First-principles data

We ran GW (G0W0@PBE) on SiC$_{7}$ in P$\bar{4}$3m ((001) plane strained biaxially by +2%, remaining dimensions unchanged) and found that its theoretical smallest direct gap is 3.646 eV.
We ran PET-OMat-S (machine-learned potential) on IrCu$_{2}$Al$_{3}$ in Fmm2 and found that its formation energy is -0.3 eV atom⁻¹.
When BaSrNbO$_{4}$ in I4mm is calculated with MACE-MPA-0 (machine-learned potential) (remark: without LO-TO splitting), the highest-frequency Γ mode without LO–TO splitting is 502 1/cm.
When YSc$_{2}$In$_{2}$N$_{5}$ in P1 is calculated with DFT (PBE), the hole conductivity effective mass (directional harmonic mean) is 0.841 mₑ.
We ran HSE06@PBE on Mg$_{2}$CdZnO$_{4}$ in P4/mmm (+1% uniaxial deformation along [110]) and found that its theoretical band gap E$_{g}$ is 1.6 eV.
When Al10P8SbAs in Pm is calculated with r2SCAN meta-GGA (remark: doubtful: it includes the strain energy of another functional's geometry), the formation energy is -0.7 eV atom⁻¹.
We ran DFT (PBE) on La2SSe2 in P-6m2 (-2.4% biaxial strain in the (10-10) plane) and found that its theoretical smallest direct gap is 1.536 eV.
We ran PET-OMat-S (machine-learned potential) on Sn$_{3}$Si$_{3}$P$_{8}$ in P$\bar{6}$ and found that its arithmetic mean of the Voigt and Reuss shear moduli is 19.88 GPa, its Young's modulus (Voigt–Reuss–Hill average) is 52.58 GPa, its elastic constant C$_{11}$ is 72.96 GPa, its elastic constant C$_{12}$ is 42.93 GPa, its elastic constant C$_{13}$ is 31.99 GPa and its elastic constant C$_{33}$ is 84.52 GPa.
We ran PET-OMAD-S+D3(BJ) (machine-learned potential) on Pb$_{2}$AlNbO$_{6}$ in P4/mmm ((001) plane strained biaxially by +1.5%, remaining dimensions unchanged) and found that its energy difference ΔE with respect to the unstrained lattice is 7.100 meV/atom and its average in-plane normal stress (+ tensile, − compressive) is 6.117 GPa.
When WSnTe$_{4}$ in P$\bar{6}$m2 is calculated with rev-vdW-DF2, the frequency of the lowest Γ-point optical mode (negative values denote imaginary frequencies) is 12.61 1/cm.
When MnFe2Ni9 in P-3m1 is calculated with r2SCAN meta-GGA, the total magnetic moment per atom is 1.3 μ_B/atom.
When a two-dimensional structure of SnBrI (fixed PbBrI cell) is calculated with PW91 (remark: doubtful), the E$_{vac}$ − E$_{CBM}$ is 3.9 eV.
When a two-dimensional structure of In$_{2}$SeS is calculated with r2SCAN meta-GGA (remark: doubtful), the E$_{vac}$ − E$_{CBM}$ is 4.4 eV.
When Sr2HfSnO6 in I4/m (-3% biaxial strain in the (001) plane) is calculated with DFT (PBEsol), the V/N is 13 Å^3/atom.
When Cs₂NaBiF₆ in Fm3̄m, #225 (lattice fixed to that of Cs₂CuBiF₆) is calculated with r2SCAN meta-GGA, the hole conductivity effective mass (directional harmonic mean) is 5.704 mₑ.
When Tl$_{2}$SnCl$_{6}$ in Fm$\bar{3}$m (P = 1 GPa) is calculated with CHGNet 0.3.0 (machine-learned potential) (remark: without LO-TO splitting), the highest-frequency Γ mode without LO–TO splitting is 298 1/cm.
When WMoN$_{2}$ in P3m1 ((10$\bar{1}$0) biaxial strain, ε = -3%) is calculated with DFT (PBE) (remark: doubtful: the average over energy may be far from the value at the Fermi level itself, and can even change the other way), the average DOS within approximately ±0.2 eV of the Fermi level is 0.661 states/eV per atom.
We ran r2SCAN meta-GGA on hexagonal Li$_{3}$Sb in P6$_{3}$/mmc and found that its calculated density is 3.003 g/cc, its average nearest-neighbor distance ⟨d$_{NN}$⟩ is 2.703 Å, its lattice parameter a is 4.678 Å, its c lattice constant is 8.320 Å and its d$_{avg}$ (Li site to first-shell neighbours) is 2.965 Å. Experimentally, Li3Sb (P63/mmc) has a density of 2.98 g/cm³ (α, Na3As type, X-ray density) and a = 4.71, c = 8.326 Å (hexagonal Na3As (D0_18) type, high-temperature modification).
When Mg$_{2}$Zn$_{2}$S$_{2}$SeTe in P1 ((001) biaxial strain, ε = -1%) is calculated with PET-OMat-S (machine-learned potential), the energy difference ΔE with respect to the unstrained lattice is 1.289 meV/atom and the average in-plane normal stress (+ tensile, − compressive) is -0.823 GPa.
We ran SevenNet-0 (machine-learned potential) on a two-dimensional structure of NiSnO$_{2}$Cl$_{2}$ (+0.75% uniaxial strain along the shortest lattice vector) and found that its energy difference ΔE with respect to the unstrained lattice is 0.327 meV/atom and its uniaxial stress (tension positive) is 0.621 N/m.
When a two-dimensional structure of HfZrSe$_{4}$ (uniaxial ΔL/L$_{0}$ = -1.2% along the in-plane direction orthogonal to a shortest lattice vector) is calculated with DFT (PBEsol), the ionisation energy is 5.4 eV.
We ran DFT (PBE) on In$_{3}$Ga$_{2}$N$_{5}$ in R$\bar{3}$m (remark: doubtful: the gap is so narrow that the bands may be inverted) and found that its hole conductivity effective mass (directional harmonic mean) is 0.649 mₑ.
When KCdSb in P4/nmm ((001) biaxial strain, ε = +2%) is calculated with PET-OMat-S (machine-learned potential), the energy difference ΔE with respect to the unstrained lattice is 3.326 meV/atom and the average in-plane normal stress (+ tensile, − compressive) is 0.770 GPa.
We ran r²SCAN+D3(BJ) on AuSbPI in Pmc2$_{1}$ and found that its average DOS within approximately ±0.2 eV of the Fermi level is 0.476 states/eV per atom.